Computed values

At the HISS level, a near-interface Ge dangling-bond defect in GeO₂/Ge(001) (three Ge neighbors) after substitution of N for the undercoordinated atom (1.4 Å on the germanium side of interface no. 2) (remark: one site in one model; not checked against measurements) shows a passivation reaction energy (negative if exothermic) exchanging atoms with N2 molecules and Ge (Fermi level at mid-gap of Ge) of 2.00 eV.
At the hybrid DFT (HSE06) level, a Ge dangling bond (backed by two Si and one Ge) with N in place of the Ge near the interface of SiO2 on relaxed Si0.25Ge0.75(001) (1.4 angstroms inside the Si₀.₂₅Ge₀.₇₅ from interface 1) (remark: one site in one model; not checked against measurements) shows a passivation reaction energy (negative if exothermic) exchanging atoms with N2 molecules and Ge (Fermi level at mid-gap of Si0.25Ge0.75) of -0.47 eV.